Simulation summary

According to r2SCAN, Os on Ag's site at the intrinsic stacking fault on (111) in Ag in Fm-3m (remark: this method missed its lab check) has a change in fault energy per 1% of sites, estimated for a dilute random solid solution of 3.8 mJ/m².